Within rev-vdW-DF2, a vdW heterobilayer (top layer MgCl2, bottom layer SnS2, 0° twist, AbC AbC stacking) (stacking listed bottom to top, anions in uppercase, layers strained to a common in-plane lattice constant) (remark: not checked against measurements) is found to have a distance from the top atomic plane of the lower layer to the bottom atomic plane of the upper layer of 3.085 Å, a ΔV (top vacuum − bottom vacuum) of 121.8 mV, a wavenumber of the rigid-layer shear mode of 19.0 cm^-1 and a rigid-layer breathing mode frequency of 37.7 cm^-1.
Within DFT (LDA), an antiparallel bilayer of H-WTe2 in AbA BaB stacking (sites labeled bottom to top, uppercase for anions and lowercase for cations) (remark: not checked against measurements) is found to have a distance from the top atomic plane of the lower layer to the bottom atomic plane of the upper layer of 3.287 Å, a wavenumber of the rigid-layer shear mode of 18.7 cm^-1 and a rigid-layer breathing mode frequency of 25.4 cm^-1.
a parallel bilayer of GaSe-type InS in AbbA BccB stacking (sites labeled bottom to top, uppercase for anions and lowercase for cations) was studied in optB86b-vdW (remark: not checked against measurements), where its distance from the top atomic plane of the lower layer to the bottom atomic plane of the upper layer equals 2.937 Å, its ΔV (top vacuum − bottom vacuum) equals 9.0 mV, its wavenumber of the rigid-layer shear mode equals 15.4 cm^-1, its rigid-layer breathing mode frequency equals 26.6 cm^-1 and its V_top − V_bottom (mean electrostatic potential at each layer's atoms) equals 9.2 mV.
Within optB86b-vdW, a bilayer of HfSSe (S-Hf-Se from the bottom) on HfSSe (Se-Hf-S from the bottom) in AcB CbA stacking (sites labeled bottom to top, uppercase for anions and lowercase for cations) (remark: not checked against measurements; sensitive to the choice of valence shells) is found to have a distance from the top atomic plane of the lower layer to the bottom atomic plane of the upper layer of 3.099 Å.
a bilayer of MoSSe (S-Mo-Se from the bottom) on MoSSe (Se-Mo-S from the bottom) in AbA BcB stacking (at +2% biaxial strain, sites lettered from the bottom, anions in capitals) was studied in DFT (LDA) (remark: not checked against measurements), where its distance from the top atomic plane of the lower layer to the bottom atomic plane of the upper layer equals 2.810 Å, its ΔV (top vacuum − bottom vacuum) equals -107.9 mV, its wavenumber of the rigid-layer shear mode equals 23.5 cm^-1, its rigid-layer breathing mode frequency equals 36.2 cm^-1, its EVB(K) − E_(VB−1)(K) equals 114 meV and its V_top − V_bottom (mean electrostatic potential at each layer's atoms) equals -105.8 mV.
an antiparallel bilayer of GaSe-type AlS on GaS in AbbA BaaB stacking (stacking listed bottom to top, anions in uppercase, layers strained to a common in-plane lattice constant) was studied in DFT (LDA) (remark: not checked against measurements), where its distance from the top atomic plane of the lower layer to the bottom atomic plane of the upper layer equals 3.076 Å, its ΔV (top vacuum − bottom vacuum) equals 22.8 mV, its wavenumber of the rigid-layer shear mode equals 18.3 cm^-1 and its rigid-layer breathing mode frequency equals 35.7 cm^-1.
Within rev-vdW-DF2, a bilayer of GaSe-type GaInS2 (S-In-Ga-S from the bottom) on HfSe2 in AbC AbbA stacking (stacking listed bottom to top, anions in uppercase, layers strained to a common in-plane lattice constant) (remark: not checked against measurements; sensitive to the choice of valence shells) is found to have a distance from the top atomic plane of the lower layer to the bottom atomic plane of the upper layer of 2.985 Å.
a bilayer of GaSe-type GaInTe2 (Te-In-Ga-Te from the bottom) on GaSe-type GaInTe2 (Te-Ga-In-Te from the bottom) in AbbA BccB stacking (sites labeled bottom to top, uppercase for anions and lowercase for cations) was studied in optB86b-vdW (remark: not checked against measurements; sensitive to the choice of valence shells), where its distance from the top atomic plane of the lower layer to the bottom atomic plane of the upper layer equals 3.293 Å.
a bilayer of α-In2Se3-type Ga2Te3 (fourfold side down) on α-In2Se3-type Ga2Te3 (fourfold side up) midway between AcBbA BaAcB and AcBbA CbBaC stacking (sites labeled bottom to top, uppercase for anions and lowercase for cations) was studied in DFT (LDA) (remark: not checked against measurements; rough, as the gap is nearly or fully closed; a layer's own planes slip at some shifts, so it may keep its form only by symmetry), where its distance from the top atomic plane of the lower layer to the bottom atomic plane of the upper layer equals 3.426 Å.
a bilayer of GaSe-type Ga2SSe (S-Ga-Ga-Se from the bottom) on ZrS2 in AbC AbbA stacking (sites lettered from the bottom, anions in capitals, strained to a common lattice) was studied in rev-vdW-DF2 (remark: not checked against measurements; sensitive to the choice of valence shells), where its distance from the top atomic plane of the lower layer to the bottom atomic plane of the upper layer equals 2.967 Å.